[r2SCAN+rVV10] β-Si3N4(0001) with 6.0 NH2 and 6.0 NH per nm², band of the antisymmetric N-H stretch of weakly hydrogen-bonded NH2 bonded to Si (one mode per cell) at the reacting site after the step N-H* + SiMe2(NMe2)2 → N-SiMe(NMe2)2* + CH4, 1.5 nm² cell (remark: the product may have lower forms): mean length of the stretching bonds = 1.012 Å, Cartesian force constant between the bond's two atoms (along the bond) = 41.6 eV/Å², hydrogen-bond length from H to N = 2.25 Å
[rev-vdW-DF2] Si(001)-2×1 with adsorbed Cl on all spectator sites, band of the Si-H stretch of SiH bonded to three Si (one mode per cell) at the reacting site after the step H2Se(g) → SeH* + H* (at the two atoms of one dimer (bare Si and bare Si)), supercell cross-section 2.4 nm² (remark: the product may have lower forms): mean length of the stretching bonds = 1.501 Å
[r2SCAN+rVV10] OH-terminated amorphous SiO₂ (4.1 OH nm⁻²), band of the O-H stretch of hydrogen-bonded OH bonded to Si (the lower in wavenumber of 2 such; one mode per cell) at the reacting site after the step O-H* + O-Hf(C5H5)(NMe2)2* → (O)2Hf(C5H5)(NMe2)* + HNMe2 (earlier: HfCp(NMe2)3 binds at O-H and loses NMe2 as HNMe2), supercell cross-section 1.5 nm² (remark: one small patch, and a learned potential made the glass; the product may have lower forms): mean length of the stretching bonds = 0.992 Å, Cartesian force constant between the bond's two atoms (along the bond) = 35.5 eV/Å², hydrogen-bond length from H to N = 1.81 Å
[PBEsol] Al(111) (clean), band of the antisymmetric Hf-Cl stretch of Cl bonded to Hf (2 modes per cell) at the reacting site after the step HfCl4 → HfCl3* + Cl*, supercell cross-section 1.1 nm² (remark: the product may have lower forms): mean length of the stretching bonds = 2.328 Å
[PBEsol] OH-terminated α-Al₂O₃(0001) with 15.3 bridging OH nm⁻², band of the O-H stretch of weakly hydrogen-bonded OH bonded to two Al (2 modes per cell) at the reacting site after the step O-H* + O-MoF5* → (O)2MoF4* + HF (earlier: MoF6 binds at O-H and loses F as HF), supercell cross-section 1.4 nm² (remark: the product may have lower forms): mean length of the stretching bonds = 0.973 Å
[r2SCAN+rVV10] Ge(110) with adsorbed H covering the rest of the surface, band of the Ge-H stretch of GeH bonded to three Ge (one mode per cell) at the reacting site after the step GeH3* → GeH* + H2(g) (at two bonded surface atoms (Ge-GeH3 and Ge-H)), supercell cross-section 1.4 nm² (remark: the product may have lower forms): mean length of the stretching bonds = 1.540 Å, Cartesian force constant between the bond's two atoms (along the bond) = 15.1 eV/Å²
[PBEsol] OH-covered monoclinic HfO₂(1̄11) (2.3 terminal OH nm⁻², 2.3 bridging OH nm⁻²), band of the Hf-O stretch of O bonded to C and Hf (mixed with the antisymmetric Hf-O stretch of O bonded to C and two Hf; one mode per cell) at the reacting site after the step O-H* + Hf(OMe)4 → O-Hf(OMe)3* + MeOH, supercell cross-section 1.3 nm² (remark: the product may have lower forms): mean length of the stretching bonds = 1.936 Å